Computed values

* AlMeCl2 adsorbed on amorphous Al2O3 with 7.2 OH per nm², adsorbed without dissociation, 0.90/nm²: r2SCAN+rVV10 (remark: one small patch, and a learned potential made the glass; the surface is metastable, as it has a lower form) shortest bond from adsorbate Al to surface O 1.82 Å, shortest hydrogen bond (O-H···Cl, from the surface's H to the acceptor) 2.15 Å, largest change in Al-Cl bond length on adsorption 0.100 Å, largest change in Al-C bond length on adsorption 0.007 Å, largest change in C-H bond length on adsorption 0.003 Å
* AlEt3 adsorbed on amorphous SiO2 with 4.1 Si-CH3 per nm², adsorbed without dissociation, 0.69/nm²: r2SCAN+rVV10 (remark: one small patch, and a learned potential made the glass; at best metastable, as a reacted form is lower in r2SCAN+rVV10) shortest bond from adsorbate Al to surface O 2.10 Å, largest change in Al-C bond length on adsorption 0.026 Å
* AlCl3 adsorbed on Ir(111)-(2×2)-O with 0.25 ML O in fcc hollows, coverage 0.98 × 10¹⁴ cm⁻², molecular state: rev-vdW-DF2 shortest bond from adsorbate Al to surface O 1.81 Å